## gaseous ZrF3(thf), name: trifluoro(tetrahydrofuran)zirconium
ωB97M-V//ωB97X-D3(BJ) results
remark: not checked against measurements
adiabatic electron affinity: 0.38 eV

## SiI2N(C(CH3)(NCH(CH3)2))(CH(CH3)2) adsorbed on Si-terminated CoSi2(111)
r²SCAN+rVV10//rev-vdW-DF2 results
remark: the same calculation in rev-vdW-DF2 missed its lab check
formation energy (against CH4(g), NH3(g), SiH4(g), HI(g) and H2(g)): 3.51 eV

## H$_2$O(a) + O(a) → 2 OH(a) step on the TiN(100) slab with both N and Ti in the terminating layer
optB88-vdW//rev-vdW-DF2 results
remark: not checked against measurements
reaction energy (each species adsorbed separately): -0.65 eV

## isolated neutral Ne–Na diatomic system, putative electronic ground state
scalar-relativistic r²SCAN results
energy of the next electron configuration found above the lowest (0.1 Å apart): 0.13 eV
energy of the next electron configuration found above the lowest (0.125 Å apart): 0.70 eV
energy of the next electron configuration found above the lowest (0.25 Å apart): 0.35 eV
energy of the next electron configuration found above the lowest (0.4 Å apart): 0.64 eV
energy of the next electron configuration found above the lowest (0.45 Å apart): 0.31 eV
energy of the next electron configuration found above the lowest (0.6 Å apart): 0.56 eV

## the aqueous cleavage of the Si-O bond of SiF3-OSi(OH)3 (a cluster model of SiO2) by HF2⁻ with NH4⁺, 3 further explicit waters, etchant at 1 mol/L, its parts already together, associative path
ωB97M-V/SMD//B3LYP-D4 results
remark: this method missed its lab check
Gibbs energy of the reactant complex relative to the separated reactants (25 °C): 8.7 kJ/mol
Gibbs energy of the first transition state relative to the separated reactants (Si-F forms and H transfer, 25 °C): 13.6 kJ/mol
Gibbs energy of the first intermediate relative to the separated reactants (adduct, 25 °C): -23.6 kJ/mol
Gibbs energy of the second transition state relative to the separated reactants (Si-F forms and H transfer, 25 °C): -6.8 kJ/mol
Gibbs energy of the second intermediate relative to the separated reactants (adduct, 25 °C): -32.0 kJ/mol
Gibbs energy of the third intermediate relative to the separated reactants (adduct, 25 °C): -41.1 kJ/mol

## non-crystalline In–Ga–Zn oxide with [In]:[Ga]:[Zn] = 1:3:6, Zn atom (neighbours O at 1.88, 1.94 and 2.04 Å; nearest metal Ga at 3.00 Å; 1.89 Å from the defect) with the most spin in its sphere at an O vacancy (charge +1; the missing O was bonded to 4 Zn; nearest metals Zn at 1.9 Å, Zn at 2.0 Å, Zn at 2.3 Å, Zn at 2.5 Å and Zn at 2.6 Å)
r2SCAN meta-GGA results
remark: a learned potential made the glass; it may ionize in a larger cell; this form is never the stable one in HSE06
net s spin on the atom (in its PAW sphere): 0.038 electrons
net p spin on the atom (in its PAW sphere): 0.037 electrons
net d spin on the atom (in its PAW sphere): 0.013 electrons

## gaseous CuF(dmap)⁺, cation of: (1-dimethylamino-2-propoxo)fluorocopper
ωB97M-V//ωB97X-D3(BJ) results
remark: a ground state's spin is unsure; the ion is at best metastable
ground-state spin multiplicity: 3

## amorphous In-Ga-Zn oxide (In:Ga:Zn = 2:2:1), In atom (neighbours O at 2.10, 2.14, 2.15 and 2.18 Å; H at 1.98 Å; nearest metal Ga at 3.21 Å; 1.98 Å from the defect) at interstitial H (charge -1; as H on metal; nearest metals In at 2.0 Å, Ga at 2.1 Å, In at 2.2 Å, Ga at 2.6 Å and Ga at 3.0 Å)
HSE06 on r²SCAN geometries results
remark: such values missed their lab check, which had only other elements; a learned potential made the glass; usually not the lowest form at this charge
quadrupole coupling C_Q of ¹¹⁵In: 177 MHz
field-gradient asymmetry η: 0.77